formula  space group  case  theory  result
CuIn5S8  F-43m  (110) surface, ending in half a plane of In2S4 over CuIn3S4  r2SCAN  outward shift δz of outer In atoms with respect to mid-slab -0.39 Å
(101)-oriented CaSiP2 surface  I-42d  terminated by half a layer of P over Ca  r2SCAN  outward shift δz of outer P atoms with respect to mid-slab 0.18 Å
K2Sn(NH2)6  R-3  (10-11) surface, ending in H over NH2  r2SCAN  outward shift δz of outer H atoms with respect to mid-slab 0.12 Å
(110)-oriented BaSF surface  C2/m  terminated by Ba over F  r2SCAN  outward shift δz of outer Ba atoms with respect to mid-slab -0.23 Å
(001)-oriented TiNiP surface  Pnma  terminated by Ti over P  r2SCAN  outward shift δz of outer Ti atoms with respect to mid-slab -0.07 Å
Co3Ga2Al  P4/mmm  (110) surface, ending in Co3Ga2Al over Co3Ga2Al  r2SCAN  outward shift δz of outer Ga atoms with respect to mid-slab 0.13 Å; outward shift δz of outer Al atoms with respect to mid-slab -0.03 Å; outward shift δz of outer Co atoms with respect to mid-slab -0.01 Å
Na2H4Te2O7  P-1  (001) surface, ending in NaO over O  r2SCAN  outward shift δz of outer O atoms with respect to mid-slab -0.34 Å; outward shift δz of outer Na atoms with respect to mid-slab -0.44 Å
LiSr2Si3  Fddd  (010) surface, ending in Li (out of LiSi2) over Si, 2 Si (out of LiSi2), 4 Sr, LiSi2, Si, Si, LiSi2 and 4 Sr  r2SCAN  outward shift δz of outer Li atoms with respect to mid-slab 0.11 Å
(101)-oriented YNi2B2 surface  C2/c  terminated by NiB over Y  r2SCAN  outward shift δz of outer B atoms with respect to mid-slab -0.07 Å; outward shift δz of outer Ni atoms with respect to mid-slab -0.10 Å
diindium pentatelluride(II)  C2/c  (001) surface, terminated by Te over Te and In  r2SCAN+rVV10  outward shift δz of outer Te atoms with respect to mid-slab -0.03 Å
(001)-oriented C7H8CuIN2O surface  P-1  terminated by H over H (out of CH), half a layer of C, C (out of CH), 2 H, C and H  r2SCAN+rVV10  outward shift δz of outer H atoms with respect to mid-slab -0.04 Å
Mn3(BO3)2  Pnnm  (010) surface, ending in O over B, 2 O and 3 Mn  r2SCAN+U  outward shift δz of outer O atoms with respect to mid-slab -0.52 Å
Rb2CrF5  Pnma  (100) surface, ending in Rb (out of RbCr) over 2 F, F, Cr (out of RbCr), Rb2F4 and RbCr  r2SCAN+U  outward shift δz of outer Rb atoms with respect to mid-slab -0.02 Å
La2C2Cl  C2/c  (001) surface, ending in half a plane of Cl over La  r2SCAN  outward shift δz of outer Cl atoms with respect to mid-slab -0.10 Å
Zr6NiGa2  P-62m  (10-10) surface, ending in Zr over Ga  r2SCAN  outward shift δz of outer Zr atoms with respect to mid-slab -0.13 Å
(001)-oriented BaRuO4F surface  P-1  terminated by O over F  r2SCAN  outward shift δz of outer O atoms with respect to mid-slab -0.15 Å
Na2UO2(BO3)  Cmcm  (100) surface, ending in NaO over UO3B  r2SCAN+U  outward shift δz of outer O atoms with respect to mid-slab 0.03 Å; outward shift δz of outer Na atoms with respect to mid-slab -0.18 Å
(110)-oriented EuPt4In surface  F-43m  terminated by half a layer of Pt over EuPt2In  r2SCAN  outward shift δz of outer Pt atoms with respect to mid-slab -0.15 Å
(010)-oriented Sr6Ge5N2 surface  Pmmn  terminated by Ge over Sr, Sr, Ge and N  r2SCAN  outward shift δz of outer Ge atoms with respect to mid-slab -0.27 Å
(100)-oriented TlTi5Se8 surface  C2/m  terminated by Se over Ti  r2SCAN  outward shift δz of outer Se atoms with respect to mid-slab 0.11 Å
BiIrSe  P213  (100) surface, ending in BiSe over Ir  r2SCAN  outward shift δz of outer Se atoms with respect to mid-slab -0.10 Å; outward shift δz of outer Bi atoms with respect to mid-slab 0.04 Å
(100)-oriented ZrVP surface  Pnma  terminated by Zr over V  r2SCAN  outward shift δz of outer Zr atoms with respect to mid-slab -0.18 Å
(10-14)-oriented O3-sodium ferrite surface  -  terminated by O over NaFe  r2SCAN+U  outward shift δz of outer O atoms with respect to mid-slab -0.02 Å
(100)-oriented Mg4Pt3Au surface  P4/mmm  terminated by half a layer of Mg over Pt3Au  r2SCAN  outward shift δz of outer Mg atoms with respect to mid-slab -0.07 Å